DFT results

With r2SCAN+rVV10, we obtain for a surface Si atom (bonded to 3 C, and to O of the adsorbate; level with the adsorbate-free surface's top heavy atom) beside reacted N2O (split into N2 (with no bond to the surface) and OH (with H from the slab, on Si)) on H-terminated 4H-SiC(0001) (one H per surface Si) (surface coverage 1.02 nm⁻²) (remark: other products may be lower) a shortest Si–C bond of 1.87 Å, a d_max(Si–C) of 1.88 Å and a Si–O bond length to the adsorbate of 1.64 Å.
Calculations on a Si atom (in C3H9Si; bonded to 3 C, and to O of the surface) of the adsorbed product of the step O-H* + SiMe3(NMe2) → O-SiMe3* + HNMe2 on (OH + H)/AlN(10-10) (one Al-OH bond per top Al, one N-H bond per top N) (surface coverage 1.08 nm⁻²) with r2SCAN+rVV10 (remark: the surface is metastable, as it has a lower form; the product may have lower forms) yield a shortest Si–C bond of 1.86 Å, a d_max(Si–C) of 1.88 Å, a length of the Si-O bond to the substrate of 1.64 Å and a vertical distance above the highest heavy atom of the adsorbate-free surface of 1.6 Å.
With r2SCAN+rVV10, we obtain for a Si atom (bonded to 3 C and Cl) of intact adsorbed SiMe3Cl on (2×2) phase of fcc-site O on Ir(111) at 1/4 ML coverage (surface coverage 0.98 nm⁻²) (remark: at best metastable, as a reacted form is lower) a shortest Si–C bond of 1.85 Å, a d_max(Si–C) of 1.86 Å, a Si-Cl bond distance of 2.15 Å and a vertical distance above the highest heavy atom of the adsorbate-free surface of 2.8 Å.
Calculations on a Si atom (in C2H6Si; bonded to 2 C, and to 3 W of the surface) of the adsorbed product of the step SiMe3* → SiMe2* + Me* (earlier: SiMe3(NMe2) dissociates at its bond to NMe2) on uncovered (110) face of tungsten (surface coverage 0.88 nm⁻²) with r2SCAN+rVV10 (remark: the product may have lower forms) yield a shortest Si–C bond of 1.89 Å, a d_max(Si–C) of 1.93 Å, a shortest Si–W bond length to the surface of 2.51 Å, a d_max(Si–W) to the surface of 2.69 Å and a vertical distance above the highest heavy atom of the adsorbate-free surface of 2.0 Å.
With r2SCAN+rVV10, we obtain for a Si atom (bonded to 4 C) of intact adsorbed SiMe4 on bare Rh(111) (coverage 1.01 per nm²) a shortest Si–C bond of 1.87 Å, a d_max(Si–C) of 1.89 Å and a vertical distance above the highest heavy atom of the adsorbate-free surface of 4.0 Å.
Calculations on a Si atom (in C3H9Si; bonded to 3 C, and to F of the surface) of reacted SiHMe3 (split into C3H9FSi (with F from the slab, with no bond to the surface) and H (on Si)) on F-covered Si(100)-p(2×1) with all dimers doubly occupied (one F per dimer Si) (surface coverage 0.85 nm⁻²) with r2SCAN+rVV10 (remark: other products may be lower) yield a shortest Si–C bond of 1.85 Å, a d_max(Si–C) of 1.86 Å, a length of the Si-F bond to the substrate of 1.64 Å and a vertical distance above the highest heavy atom of the adsorbate-free surface of 2.1 Å.
Calculations on a Si atom (in C3H9Si; bonded to 3 C, and to N of the surface) of reacted SiHMe3 (split into C3H9Si (on N) and H (on Si)) on amorphous Si3N4 (NH2: 4.3 nm⁻², NH: 4.3 nm⁻²) (surface coverage 0.86 nm⁻²) with r2SCAN+rVV10 (remark: one small patch, and a learned potential made the glass; the surface is metastable, as it has a lower form; other products may be lower) yield a shortest Si–C bond of 1.87 Å, a d_max(Si–C) of 1.89 Å, a length of the Si-N bond to the substrate of 1.73 Å and a vertical distance above the highest heavy atom of the adsorbate-free surface of 1.3 Å.
With r2SCAN+rVV10, we obtain for a Si atom (in C3H9Si; bonded to 3 C, and to Ta of the surface) of reacted SiMe3Cl (split into C3H9Si (on Ta) and Cl (on Ta)) on TaN(100) (cubic, clean, distorted) (surface coverage 0.65 nm⁻²) (remark: the thin slab distorts; the surface is metastable, as it has a lower form; other products may be lower) a shortest Si–C bond of 1.89 Å, a d_max(Si–C) of 1.92 Å, a length of the Si-Ta bond to the substrate of 2.64 Å and a vertical distance above the highest heavy atom of the adsorbate-free surface of 2.0 Å.
Calculations on a Si atom (in C3H9Si; bonded to 3 C, and to O of the surface) of reacted SiMe3Cl (split into C3H9Si (on O) and Cl (on Hf)) on clean (001) face of HfO2 in the monoclinic phase (surface coverage 0.95 nm⁻²) with r2SCAN+rVV10 (remark: the surface is metastable, as it has a lower form; other products may be lower) yield a shortest Si–C bond of 1.86 Å, a d_max(Si–C) of 1.87 Å, a length of the Si-O bond to the substrate of 1.70 Å and a vertical distance above the highest heavy atom of the adsorbate-free surface of 1.8 Å.